DFT results

At the HSE06 level, a lead-on-gallium substitution in rocksalt gallium telluride (Fm-3m) (1 out of 27) shows a substitution energy E$_{sub}$ of 0.2 eV.
According to SevenNet-l3i5+D3(BJ) (machine-learned potential), WMoSe$_{2}$Te$_{2}$ (C2/m) (remark: without LO-TO splitting) has a highest-frequency Γ mode without LO–TO splitting of 306 cm⁻¹.
At the r²SCAN level, Ca$_{2}$AlGaO$_{5}$ (P1) shows a theoretical density of 4.036 g cm⁻³, a mean NN distance of 1.941 Å, an a of 5.296 Å, a b-axis lattice constant of 5.498 Å, a c lattice constant of 8.191 Å and a Ga–neighbour distance averaged over the 4 closest atoms of 1.901 Å.
At the LDA level, a neutral copper-on-silicon antisite defect in Zr$_{2}$Cu$_{2}$GeSiSb$_{2}$ (P-4m2) (calculated in a cell of 32 atoms) shows a density of states within about 0.4 eV of the Fermi energy of 0.285 states/eV per atom.
At the r²SCAN level, a (001)-oriented ZrCoGe surface (Pnma) (film 14.3 angstroms in thickness) shows a surface energy per unit area of 2.5 J m-2.
At the PBEsol level, Ba$_{2}$Ag$_{3}$GaAl$_{4}$ (P-4m2) shows a density of states within about 0.4 eV of the Fermi energy of 0.572 states/eV per atom.
At the r²SCAN level, the (100) surface of LaNb2Al4 (I4/mmm) (7.0 Å film) shows a mean NN distance of 2.744 Å, a film thickness measured between the outermost atomic centers of 6.029 Å and a shortest interatomic distance d$_{min}$ of 2.648 Å.
At the r2SCAN+SOC level, a (100)-oriented IrRh surface (Pmmn) (film 12.1 angstroms in thickness) shows a work function Φ of 4.7 eV.